Simulation summary

A Zn atom (neighbours O at 1.97, 1.98, 1.99 and 2.01 Å; nearest metal Ga at 2.83 Å; 5.25 Å from the defect) at an O vacancy with one H 2.2 Å away (charge 0; as H on metal; the missing O was bonded to 4 Zn; the metals nearest to the vacant site are Zn at 1.5 Å, Zn at 2.3 Å, Zn at 2.9 Å, Zn at 3.1 Å and Zn at 3.2 Å) in amorphous In-Ga-Zn oxide (In:Ga:Zn = 1:1:4) was studied in LAK on r²SCAN geometries (remark: a learned potential made the glass; it may ionize in a larger cell; this form is never the stable one in HSE06), where its site-projected s spin magnetisation (PAW sphere) equals 0.006 electrons, its p component of the local spin magnetization in the PAW sphere equals 0.003 electrons and its local d spin magnetization in the PAW sphere equals 0.000 electrons.

the gas-phase reaction between Al(CH3)2Cl and GeH2 yielding the insertion product Al(GeH2CH3)(CH3)Cl was studied in ωB97M-V//ωB97X-D3(BJ), where its enthalpy change from reactants to products at 298 K equals -151.9 kJ/mol, its free enthalpy of reaction ΔrG at 100 °C and 1 bar equals -94.2 kJ/mol, its free enthalpy of reaction ΔrG at 200 °C and 1 bar equals -78.3 kJ/mol, its free enthalpy of reaction ΔrG at 300 °C and 1 bar equals -62.4 kJ/mol and its free enthalpy of reaction ΔrG at 400 °C and 1 bar equals -46.7 kJ/mol.